* IrCo7 (Fm-3m, cubic), transition: Curie: PBE force theorem, mean field mean-field Curie temperature from the magnetic force theorem 1386 K
* Cu2CdHfTe4 (P-42m): r2SCAN+rVV10 volume per atom 29.2 Å³ per atom
* Sc5NiSi2 (Ima2): DFT (r2SCAN) formation enthalpy -0.64 eV per atom
* Fe2Be3Ga (R-3m): DFT (r2SCAN) modulus of rigidity (G) 137 GPa, Young's modulus E 315 GPa